Calculated properties

## Fe3Ru3Ag (space group P3m1)
r2SCAN results
density: 10.13 g/cm³
energy above competing phases: 172 meV/atom
cohesive energy: 4.94 eV/atom
states at Fermi level: 0.78 per eV per atom

## CaAg2VO4 (space group P-1), no spin
r²SCAN+U results
density: 5.43 g/cm³
states at Fermi level: 0.04 per eV per atom

## KAu3GeS4 (space group Pbca)
r2SCAN results
density: 5.94 g/cm³
cohesive energy: 3.50 eV/atom

## AlBN2 (space group Pmc21)
r2SCAN results
density: 2.86 g/cm³
energy above competing phases: 140 meV/atom
cohesive energy: 6.21 eV/atom

## K3SrF5 (space group Cmc21)
r2SCAN results
density: 3.23 g/cm³
energy above competing phases: 25 meV/atom
cohesive energy: 4.31 eV/atom

## LuOsPd (space group P1)
r2SCAN results
density: 14.75 g/cm³
energy above competing phases: 65 meV/atom
cohesive energy: 6.13 eV/atom
states at Fermi level: 0.61 per eV per atom

## Ru2VO6 (space group P42/mnm)
r²SCAN+U results
density: 6.23 g/cm³
energy above competing phases: 18 meV/atom
states at Fermi level: 0.24 per eV per atom

## LiMgGe3N5 (space group P21), spin polarisation off
r2SCAN results
density: 4.70 g/cm³
cohesive energy: 4.44 eV/atom

## CuTiTeO5 (space group P-1)
r²SCAN+rVV10 results
density: 5.59 g/cm³
energy above competing phases: 65 meV/atom
cohesive energy: 5.06 eV/atom

## HfW4C5 (space group R-3m)
r2SCAN results
density: 15.15 g/cm³
energy above competing phases: 78 meV/atom
cohesive energy: 7.91 eV/atom
states at Fermi level: 0.16 per eV per atom

## GeS3 (space group C2221)
r²SCAN+rVV10 results
density: 2.91 g/cm³
energy above competing phases: 28 meV/atom
cohesive energy: 3.59 eV/atom
measured: GeS3 (amorphous): density 2.5 g/cm³

## K2O (space group C2/m)
r2SCAN results
density: 2.11 g/cm³
energy above competing phases: 209 meV/atom
cohesive energy: 2.47 eV/atom
measured: K2O (CaF2 type, Fm-3m): density 2.32 g/cm³; K2O (Fm-3m): cohesive energy 789 kJ/mol (atomization enthalpy from thermochemical formation enthalpies)

## α-AlF3 (space group R-3c)
r2SCAN results
density: 3.25 g/cm³
cohesive energy: 5.43 eV/atom
measured: density 3.1 g/cm³ (trigonal), cohesive energy 2067.5 kJ/mol (298 K, enthalpy of atomisation at 298.15 K)

## Y2Zn2O5 (space group P-3m1)
r2SCAN results
density: 5.64 g/cm³
energy above competing phases: 106 meV/atom
cohesive energy: 5.59 eV/atom

## AuSbF2 (space group C2)
r²SCAN+rVV10 results
density: 8.46 g/cm³
energy above competing phases: 42 meV/atom
cohesive energy: 3.73 eV/atom
states at Fermi level: 0.11 per eV per atom

## SrGePN3 (space group P21)
r²SCAN+rVV10 results
density: 4.54 g/cm³
energy above competing phases: 70 meV/atom
cohesive energy: 4.86 eV/atom

## Hf2O3(CO3) (space group P321)
r2SCAN results
density: 7.14 g/cm³
energy above competing phases: 197 meV/atom
cohesive energy: 6.95 eV/atom

## Ga2CrO5 (space group C2/m)
r²SCAN+U+rVV10 results
density: 5.64 g/cm³
energy above competing phases: 22 meV/atom
states at Fermi level: 0.05 per eV per atom

## Hf2ZnSi4 (space group Cmcm)
r2SCAN results
density: 7.98 g/cm³
cohesive energy: 5.14 eV/atom
states at Fermi level: 0.194 per eV per atom

## BiGeS4 (space group P21/c)
r²SCAN+rVV10 results
density: 4.67 g/cm³
energy above competing phases: 147 meV/atom
cohesive energy: 3.39 eV/atom

## BaMo2(P2O7)2 (space group C2/c)
r²SCAN+U results
density: 4.03 g/cm³
energy above competing phases: -23 meV/atom

## MgGa2SiO6 (space group P-1)
r2SCAN results
density: 4.67 g/cm³
cohesive energy: 5.48 eV/atom

## ordered Ba0.5Ca0.5B2C2 (space group P2/c)
r2SCAN results
density: 3.65 g/cm³
energy above competing phases: 66 meV/atom
cohesive energy: 6.25 eV/atom
states at Fermi level: 0.06 per eV per atom

## In2SiO5 (space group P21/c)
r2SCAN results
density: 6.05 g/cm³
energy above competing phases: 62 meV/atom
cohesive energy: 5.20 eV/atom